Calculated properties

PBEsol predicts that the (010) surface plane of double perovskite strontium yttrium tantalate (t_film = 8.8 Å) has an ionization potential (IP) of 5.6 eV.
HSE06 gives the (001) surface of Gd2S3 in Pnma (15.1 Å film) an ionization potential (IP) of 4.9 eV.
PBEsol predicts that the (110) surface of Pb2Ti3O8 in C2/m (16.0 Å film) has an ionization potential (IP) of 5.2 eV.
r2SCAN gives the (010) surface plane of MnCrY2O6 in P21/c (t_film = 8.5 Å) (remark: not the ground state) an ionization potential (IP) of 4.6 eV.
r2SCAN predicts that the (110) surface plane of PdSrTe in I41md (t_film = 18.8 Å) has an ionization potential (IP) of 3.7 eV.
r2SCAN+D3(BJ) predicts that the (010) surface plane of Mo2BaF8 in Immm (t_film = 8.3 Å) (remark: not the ground state) has an ionization potential (IP) of 5.4 eV.
PBEsol predicts that the (110) surface plane of MnTlCs2Cl6 in Fm-3m (t_film = 7.5 Å) has an ionization potential (IP) of 5.4 eV.
r2SCAN+rVV10 gives a sheet of InSbSe in Cm (1 layer) (remark: doubtful) an ionization potential (IP) of 5.4 eV.